Simulation summary

* MgCd3S3Se in P3m1, at 1 gigapascals: DFT-PBEsol volume 25 A^3/atom
* Hf3ZrC2N2 in P-6m2: SG4 formation energy from the elements -1.3 eV per atom
* CaMn2As2 in P-3m1, +3% isotropic strain within the (0001) plane: DFT-HSE06 (remark: not the ground state) volume 24 A^3/atom
* IrCuMg4 in P4/mmm, fixed IrCuIn4 cell: DFT-r2SCAN (ρλ)_c 14.74 10⁻¹⁶ Ω m²
* CoNi3S4 in P-43m: PBEsol+DMFT calculated energy band gap 0.0 eV
* YZrSb in P4/nmm: DFT-PBEsol formation energy from the elements -0.9 eV per atom
* TaNb5As2P4 in Imm2, (001) in-plane biaxial strain of -3%, no out-of-plane cell relaxation: DFT-PBEsol strain energy 48.25 meV/atom, average in-plane stress (σxx + σyy)/2 (tensile > 0) -17.15 GPa
* MgBe2P2 in P-3m1: PET-OMat-S+D3(BJ) (machine-learned potential) volume 14 A^3/atom